V$_4$WRu (P4/mmm, #123); SCAN (remark: doubtful: it includes the strain energy of another functional's geometry); formation energy: -0.27 eV per atom
Si$_3$As$_4$ (P$\bar{4}$3m, #215), uniaxial [111] strain of -4.5%; PBE0; calculated minimum direct energy gap: 1.326 eV
Al$_4$GaNP$_4$ (Imm2, #44), uniaxial [001] strain of +2%; r2SCAN; direction-averaged hole mass m$_h$ (harmonic mean): 0.433 m₀; energy difference ΔE with respect to the unstrained lattice: 2.213 meV/atom; σ (uniaxial, tension positive): 2.003 GPa
CaPdGa$_2$Ge (I4mm, #107); optB88-vdW; average volume per atom: 20.1 A^3/atom
ordered Rb$_2$Zr$_{0.5}$Ti$_{0.5}$Bi$_2$ (I222, #23); r2SCAN; bulk modulus: 16 GPa
Mg$_3$Y$_4$Ga (P4/mmm, #123); r2SCAN; formation energy: -0.27 eV per atom
AuSb2 (Fm-3m); PET-OMAD-S (machine-learned potential); elastic modulus C$_{11}$: 97.63 GPa; elastic modulus C$_{12}$: 76.38 GPa; elastic modulus C$_{44}$: -11.25 GPa
Pb3SnO (Pm-3m); r2SCAN; near-Fermi-level density of states (DOS, window half-width ≈ 0.2 eV): 0.197 states/eV per atom
C$_8$H$_7$SbO$_2$ (P2$_1$, #4); r2SCAN; electron effective mass m*: 2.01 m₀
RuPd5 (C2/m), -1.6% uniaxial strain along [100]; r2SCAN; unit-cell edge length a: 4.684 Å; b: 8.318 Å; c-axis lattice parameter: 4.741 Å; volumetric mass density: 12.00 g/cc; average nearest-neighbor distance: 2.713 Å; shortest center-to-vertex distance in the Pd coordination polyhedron: 2.706 Å
Pb3In2O5Se (P4/mmm); r2SCAN; softest optical mode frequency at q = 0 (negative if unstable): -153.9 cm^-1
ordered Hg$_{0.5}$Cd$_{0.5}$S$_{0.5}$Te$_{0.5}$ (R3m, #160), +2% biaxial strain in (0001), no Poisson relaxation; rev-vdW-DF2; energy difference ΔE with respect to the unstrained lattice: 7.053 meV/atom; mean in-plane stress (negative in compression): 1.715 GPa